Calculated properties

With PET-OMat-S (machine-learned potential), we obtain for rhombohedral ZrLaP<sub>2</sub> (R-3m) a B<sub>0</sub> of 97 GPa.

Calculations on Ca3HgO (Pm-3m) with LDA (remark: doubtful) yield an arithmetic mean of the Voigt and Reuss shear moduli of 35.59 GPa, a Hill-averaged Young's modulus of 88.81 GPa, a second-order elastic constant C<sub>11</sub> of 92.20 GPa, a second-order elastic constant C<sub>12</sub> of 41.92 GPa, a VRH Poisson's ratio of 0.248 and a polycrystalline longitudinal sound velocity of 4.481 km/s.

Calculations on rhombohedral FeLa<sub>2</sub>LiO<sub>6</sub> (R-3) (+0.75% uniaxial deformation along [0001]) with LDA+U (remark: not the ground state) yield an average volume per atom of 10.7 Å^3/atom.

With PET-OMAD-S (machine-learned potential), we obtain for orthorhombic Ni<sub>3</sub>PtSi<sub>4</sub> (Cmc2<sub>1</sub>) ([100]–[010] shear strain: +1.5%) an energy relative to the unstrained structure of 0.890 meV atom⁻¹ and a shear stress of 1.523 GPa.